{"compound": "PdCoO2 on an AlN(000-1) substrate", "method": "DFT-r2SCAN", "interfacial energy [J m⁻²]": -5.84}
{"compound": "Zr on AlGaAs2(110)", "method": "DFT-r2SCAN", "interfacial energy [J m⁻²]": -0.96}
{"compound": "K on a Si(100) substrate", "method": "DFT-r2SCAN", "interfacial energy [J m⁻²]": 0.14}
{"compound": "Sc2Sb on a Ge(110) substrate", "method": "DFT-r2SCAN", "interfacial energy [J m⁻²]": -0.36}
{"compound": "MgB2 on a Si(110) substrate", "method": "DFT-r2SCAN", "interfacial energy [J m⁻²]": 0.75}
{"compound": "Sn on a CdS(10-10) substrate", "method": "DFT-r2SCAN", "interfacial energy [J m⁻²]": 0.35}
{"compound": "Ti3Ga on a GaN(0001) substrate", "method": "DFT-r2SCAN", "interfacial energy [J m⁻²]": -2.95}
{"compound": "ScCo on a β-Ga2O3(-201) substrate", "method": "DFT-r2SCAN", "interfacial energy [J m⁻²]": -2.54}
{"compound": "RhBi2 on a ZnO(0001) substrate", "method": "DFT-r2SCAN", "interfacial energy [J m⁻²]": 1.24}
{"compound": "YGa6 on a SiGe(110) substrate", "method": "DFT-r2SCAN", "interfacial energy [J m⁻²]": 0.30}
{"compound": "Hf on a GaN(000-1) substrate", "method": "DFT-r2SCAN", "interfacial energy [J m⁻²]": -4.46}
{"compound": "ErGa2 on 3C-SiC(110)", "method": "DFT-r2SCAN", "interfacial energy [J m⁻²]": 2.04}